Calculated properties

crystal  space group  system  functional  result
Sc<sub>4</sub>As<sub>3</sub>Se  Cmmm, #65  -  r2SCAN  phonon-limited resistivity at 300 K 17.0 μΩ cm
AlCr<sub>4</sub>S<sub>8</sub>  F-43m, #216  absolute temperature 300 K  r2SCAN  cubic forces at classical thermal displacements percent of harmonic 18; four phonon percent of heat carrying phonons scattering 9; tunnelling percent of conductivity 3
orthorhombic AlScSr₂Se₅  Cmc2₁  hole carriers  HSE06+SOC  highest power factor over relaxation time (300 K) 5.0 ×10¹⁰ W/(m K² s); highest power factor over relaxation time (600 K) 11 ×10¹⁰ W/(m K² s); highest power factor over relaxation time (900 K) 17 ×10¹⁰ W/(m K² s)
BABF  P-62c, #190  -  r2SCAN  rms displacement at 298 K (O, c) 0.118 Å; rms displacement at 298 K (O, perpendicular to c) 0.076 Å; rms displacement at 298 K (F, c) 0.089 Å; rms displacement at 298 K (F, perpendicular to c) 0.120 Å